Calculated properties

With GLLB-SC, we obtain for disodium metasilicate (Na2SiO3) [Cmc21, #36] (+2.4% biaxial strain in the (010) plane, other dimensions held) (remark: doubtful) a directional harmonic mean hole mass ⟨1/m_h*⟩⁻¹ of 4.230 m_e.